According to DFT (r2SCAN), the (105) surface of Fe5Co3Ni2 (space group P4/mmm) has a surface energy of 2.30 J/m².
According to DFT (r2SCAN), TiCu2Au(100) (space group Pmmn, no. 59) has a surface energy of 1.80 J/m².
At the DFT (r2SCAN) level, Mn4OsIr2Ga(001) (space group P4/mmm, no. 123) shows a surface energy of 2.03 J/m².
According to DFT (r2SCAN), GdSc4Fe5(211) (space group P4/m, no. 83) has a surface energy of 1.20 J/m².
At the DFT (r2SCAN) level, La8Ir5Cu(110) (space group I-4, no. 82) shows a surface energy of 0.87 J/m².
According to r²SCAN+rVV10, the (0001) surface of TlBiSe2 (space group P63/mmc) has a surface energy of 0.33 J/m².
At the DFT (r2SCAN) level, Y7Mg2H10(001) (space group I4/mmm, no. 139) shows a surface energy of 1.05 J/m².
According to r²SCAN+U, the (011) surface of beta-CrPO4 (space group Cmcm) has a surface energy of 1.24 J/m².
According to DFT (r2SCAN), the (104) surface of Zr5Os3C (space group P4/mmm) has a surface energy of 2.29 J/m².
According to DFT (r2SCAN), Cu2HgSiTe2S2(001) (space group C2, no. 5) has a surface energy of 0.33 J/m².
At the DFT (r2SCAN) level, ScW2Re2C4(10-12) (space group P63mc, no. 186) shows a surface energy of 2.66 J/m².
According to DFT (r2SCAN), calcium metasilicate(031) (space group Imma, no. 74) has a surface energy of 1.12 J/m².
At the DFT (r2SCAN) level, Fe4CoAl5(100) (space group P4/m, no. 83) shows a surface energy of 2.39 J/m².
At the DFT (r2SCAN) level, ReMn2GeC(100) (space group P4/mmm, no. 123) shows a surface energy of 1.08 J/m².
At the DFT (r2SCAN) level, Co7B(211) (space group Im-3m, no. 229) shows a surface energy of 2.05 J/m².
According to DFT (r2SCAN), Nd2CuAlO6(11-3) (space group P21/c, no. 14) has a surface energy of 1.39 J/m².